DFT results

PET-MAD-S 1.6 (machine-learned potential) predicts that Y₃Sc₃RhPbSi (P6̄, No. 174) has a mean atomic volume of 23.9 Å³ per atom.
DFT-r2SCAN gives NbTa3Co7Cu (P3m1) (+4.5% shear strain between [1-100] and [0001]) a near-Fermi-level density of states (DOS, window half-width ≈ 0.4 eV) of 1.076 states/eV per atom, a spin polarization near EF of -2.65 % and a maximum spin magnetic moment on a single atom of 1.463 Bohr magnetons.
PET-OMAD-S (machine-learned potential) predicts that Pb₃Se₂Te (P31m, No. 157) has a mean atomic volume of 37.1 Å³ per atom.
DFT-r2SCAN gives Mo₂RhCo (P4/mmm, No. 123) a length of lattice vector a of 3.782 Å, a lattice parameter c of 3.820 Å, a ρ of 10.75 g cm⁻³ and a nearest-neighbor distance averaged over all atoms of 2.674 Å.
DFT-r2SCAN predicts that CsUTiTe₅ (Pmma, No. 51) has a magnetic moment of 0.27 μB per atom.
GW (G0W0@PBE) gives Sc₆TeO₁₂ (R3̄, No. 148) (8 GPa) a threshold energy for strong absorption (10 per micrometer) of 6.807 eV, a power reflection coefficient at 589 nm of 10.87 %, an index of refraction n for 589 nm light of 1.984, an extinction coefficient at 589 nm of 0.000, an index of refraction n for 193 nm light of 2.474 and an extinction coefficient at 193 nm of 0.100.
DFT-PBEsol predicts that CaPb₂S₃ (I4/mmm, No. 139) has a frequency of the lowest Γ-point optical mode (negative values denote imaginary frequencies) of 40.13 cm⁻¹.
PET-OMAD-S (machine-learned potential) predicts that Ag₂InAlSSe₃ (P1, No. 1) has a K0 of 53 GPa.
r2SCAN+SOC gives L12 PdCu3 (Pm-3m) an enthalpy of formation of -0.10 eV/atom.
DFT-PBEsol gives RhBiSe (P2₁3, No. 198) ((111) in-plane biaxial strain of +3%, no out-of-plane cell relaxation) an average of the two in-plane principal stresses (tension taken as positive) of 6.926 GPa.
vdW-DF-cx gives Mg₆SnO₈ (Fm3̄m, No. 225) a Poisson's ratio (Voigt–Reuss–Hill average) of 0.195, a polycrystalline longitudinal elastic wave velocity vl of 7.996 km/s, a polycrystalline shear wave velocity of 4.920 km/s and a Debye characteristic temperature from elastic data of 731.8 K.
optB88-vdW predicts that Ag2GeTe3 (Cmc21) (-4.5% biaxial strain in the (100) plane, other dimensions held) (remark: doubtful: the gap is so narrow that the bands may be crossed or inverted) has a computed VBM–CBM gap of 0.10 eV. Experiment gives unstrained Ag2GeTe3 (phase not stated) a band gap of 0.25 eV (electrical).